Task: estimate the r2SCAN result for W2Pt4Ni3 (C2/m).
Answer: mean separation ⟨d⟩ between tungsten and its 12 closest neighbors 2.680 Å